Calculated properties

1. GeBiSbTe4 [R3m, rhombohedral]: LDA C13 28.34 GPa, C33 55.05 GPa, C44 37.37 GPa, Poisson's ratio (Voigt–Reuss–Hill average) 0.224
2. AlInCTe [R3m, rhombohedral]: GGA-PBEsol C13 23.61 GPa, C33 97.51 GPa, C44 14.86 GPa
3. Li2HCl [R-3m, rhombohedral]: GGA-PBEsol C13 11.37 GPa, C33 65.73 GPa, C44 22.75 GPa
4. AlInO3 [R3c, rhombohedral]: GGA-PBEsol C13 92.40 GPa, C33 251.1 GPa, C44 93.66 GPa
5. Ga4AlP2As3 [R3m]: LDA C13 39.31 GPa, C33 162.4 GPa, C44 42.32 GPa, Poisson's ratio (Voigt–Reuss–Hill average) 0.252, estimated Vickers hardness (empirical correlation) 7.266 GPa, polycrystalline longitudinal sound velocity 5.586 km s⁻¹
6. Ga4TeSe3 [P3m1]: PBE+D3(BJ) C13 10.69 GPa, C33 38.39 GPa, C44 9.62 GPa
7. ordered Mg0.25Cd0.25Zn0.5O [P3m1, trigonal]: GGA-PBE C13 88.99 GPa, C33 185.5 GPa, C44 25.95 GPa, Poisson's ratio (Voigt–Reuss–Hill average) 0.372, polycrystalline longitudinal sound velocity 5.540 km s⁻¹, transverse sound velocity v_t of the polycrystalline aggregate 2.501 km s⁻¹
8. ordered ZnSe0.5Te0.5 [P3m1, trigonal]: LDA C13 35.70 GPa, C33 122.3 GPa, C44 22.07 GPa
9. VAlC2 [P63mc, hexagonal]: GGA-PBEsol C13 116.0 GPa, C33 176.3 GPa, C44 65.26 GPa
10. ordered Mg0.8Cd0.2S [I-4m2, tetragonal]: GGA-PBEsol C13 52.56 GPa, C33 69.69 GPa, C44 27.32 GPa, Poisson's ratio (Voigt–Reuss–Hill average) 0.362, polycrystalline longitudinal sound velocity 5.567 km s⁻¹, transverse sound velocity v_t of the polycrystalline aggregate 2.590 km s⁻¹
11. ordered Ga0.6Al0.4P0.2As0.8 [R3m, rhombohedral]: GGA-PBEsol C13 36.41 GPa, C33 147.9 GPa, C44 37.84 GPa, Poisson's ratio (Voigt–Reuss–Hill average) 0.255, estimated Vickers hardness (empirical correlation) 6.512 GPa
12. YScInN3 [I4mm]: GGA-PBEsol C13 121.1 GPa, C33 276.2 GPa, C44 116.7 GPa, Poisson's ratio (Voigt–Reuss–Hill average) 0.242, polycrystalline longitudinal sound velocity 7.193 km s⁻¹, transverse sound velocity v_t of the polycrystalline aggregate 4.196 km s⁻¹